Q: What does r²SCAN+rVV10 give for a free-standing (110) film of 4 cation layers cut from tetragonal (P42/nmc) ZrO2 (indexed on a 3.6 × 3.6 × 5.2 Å cell, with 2 × (O replaced by 2 F) on each face per 26 Å² cell) (remark: not checked against measurements; the film left that phase as it relaxed, and what it became depends on the search)?
A: The slab excess energy over the bulk crystal and isolated HF and H2O at 0 K, divided by the combined area of both faces is -1.457 J m⁻², the energy with respect to the bulk monoclinic (P21/c) phase and isolated HF and H2O molecules at 0 K is -540.7 meV per cation and the vacuum-level difference ΔE_vac between the two sides (absolute value) is 0.00 eV.

Task: estimate the LDA on r²SCAN+rVV10 geometries result for free-standing HfO2(111) (cubic P-43m parent phase, thickness of 5 cation layers) (with 2 H2O taken up on each face per 44 Å² cell) (remark: not checked against measurements; the film left that phase as it relaxed, and what it became depends on the search).
Answer: surface excess energy per unit area relative to the parent crystal and gaseous H2O at 0 K, averaged over both sides 0.109 J m⁻² and energy with respect to the bulk monoclinic (P21/c) phase and isolated H2O at 0 K 157.9 meV per cation

Q: What does PBEsol on r²SCAN+rVV10 geometries give for a free-standing (111) film of 5 cation layers cut from polar orthorhombic (Pca21) Hf0.5Zr0.5O2 (polar axis c, Hf and Zr in alternate planes, with 3 NH3 taken up on each face per 45 Å² cell) (remark: not checked against measurements; includes the effect of the field from its faces' net charge)?
A: The surface excess energy per unit area relative to the parent crystal and gaseous NH3 at 0 K, averaged over both sides is 0.326 J m⁻², the energy with respect to the bulk monoclinic (P21/c) phase and isolated NH3 at 0 K is 147.7 meV per cation and the integral adsorption energy per NH3, starting from the uncovered film (negative for exothermic uptake) is -0.967 eV.